formula & symmetry & case & functional & result \\
\hline
WAl5 & #182 & Co dopant on a W site, dopant: Co, 25% & r²SCAN & mean density of states in a window of roughly ±0.4 eV centred on E_F 0.310 states/eV per atom \\
ScZrCoGe2 & #12 & - & GGA-PBEsol & mean density of states in a window of roughly ±0.4 eV centred on E_F 0.619 states/eV per atom; Hill shear modulus 82.14 GPa; polycrystalline Young's modulus (Hill) 206.0 GPa; Voigt-Reuss-Hill Poisson ratio ν_VRH 0.254 \\